First-principles data

Formula & Space group & Method & Result \\
\hline
Fe7Rh2Pd3 & P-4m2 & r²SCAN & largest local moment 3.53 μ_B; magnetization 1.74 T; abs(P(E$_{F}$)) 63 %; lowest energy among non-FM spin configurations, referenced to FM 43 meV per magnetic atom \\
Ca$_{2}$PtIn & Fm$\bar{3}$m, No. 225 & r²SCAN & heat of formation -0.65 eV per atom \\
ordered Mg$_{0.4}$Cd$_{0.6}$S & I$\bar{4}$m2, No. 119 & HSE06 & calculated smallest direct gap 2.92 eV \\
NiCoMn$_{2}$Se$_{4}$ & I$\bar{4}$, No. 82 & r²SCAN & magnetic moment per atom 0.62 μB/atom \\
NiCo2O3 & P-3m1 & r2SCAN+rVV10 & magnetic moment per atom 0.00 μB/atom \\
La$_{3}$BeScS$_{7}$ & P6$_{3}$, No. 173 & HSE06 & calculated electronic band gap 2.00 eV \\
δ-AlO(OH) & Pmn2$_{1}$, No. 31 & r²SCAN & ferroelectric double-well depth 14.9 meV per atom; barrier height ΔE for switching the polarization from +P to −P 14.9 meV per atom \\
BaAgP & P$\bar{6}$m2, No. 187 & r2SCAN+rVV10 & ρ 5.93 g/cc; crystal binding energy relative to isolated atoms 3.85 eV per atom \\